At the HSE06-D3//r2SCAN+rVV10 level, NEt3 adsorbed on amorphous SiO2 with 4.1 F per nm² (coverage 0.69 per nm², intact) (remark: not checked against measurements; one small patch, and a learned potential made the glass; the surface is metastable, as it has a lower form) shows a ΔE_ads (negative means binding) of -0.65 eV.

At the HSE06-D3//r2SCAN+rVV10 level, HfCl₄ adsorption on Si(100)-2×1 with a single F on each atom of every dimer (coverage 0.85 per nm², intact) (remark: not checked against measurements; at best metastable, as a reacted form is lower in r2SCAN+rVV10) shows a ΔE_ads (negative means binding) of -0.69 eV.